DFT results

r2SCAN meta-GGA gives Ga₅P₄Sb (No. 160) (at a pressure of 1.5 GPa) a calculated energy gap of 0.3 eV. HSEsol predicts that MgHgTe₂ (No. 156) (at a pressure of 3 GPa) has a calculated smallest direct gap of 1.110 eV. r2SCAN meta-GGA predicts that LiNbO3-type MgTiO3 (R3c) has a directionally averaged hole effective mass (harmonic mean) of 1.927 m_e, a modulus of rigidity (Hill average) of 93.22 GPa, a modulus of elasticity (Hill average) of 238.5 GPa, an elastic stiffness coefficient c11 of 338.7 GPa and an elastic stiffness coefficient c12 of 131.8 GPa. GGA-PBEsol predicts that Hg₆S₅Se (No. 160) (remark: metallic, and in good metals electrons carry most of the heat; the lattice part leaves out scattering by electrons, so may be too high) has a lowest zone-center optical phonon frequency (negative if imaginary) of 16.47 cm-1, an average lattice thermal conductivity at 300 K of 0.831 W m⁻¹ K⁻¹, a κ_lat ⊥ c at 300 K of 0.833 W m⁻¹ K⁻¹, a lattice thermal conductivity parallel to c (300 K) of 0.827 W m⁻¹ K⁻¹ and a κl,avg (300 K, no isotope scattering) of 0.833 W m⁻¹ K⁻¹.